Computed values

Within r2SCAN ΔSCF on r2SCAN+rVV10 geometries, an O atom (in C5H8InO3; bonded to H and In; accepting an H bond from O) of the adsorbed product of the step O-In(acac)2* + H2O → O-In(OH)(acac)* + Hacac (earlier: In(acac)3 binds at O-H and loses acac as Hacac) on a-InGaZnO$_4$ functionalized with OH at 6.9 groups/nm² (θ = 0.86 nm⁻²) (remark: not checked against measurements; one small patch, and a learned potential made the glass; the surface is metastable, as it has a lower form; the product may have lower forms) is found to have a XPS chemical shift of O 1s vs. O bonded to 2 H in H$_2$O(g) of -4.00 eV, an O 1s binding-energy shift excluding final-state relaxation, relative to O coordinated to 2 H in gaseous H$_2$O of -1.02 eV and a screening term in ΔE$_B$(O 1s) relative to O bound to 2 H in H$_2$O(g) of -2.98 eV.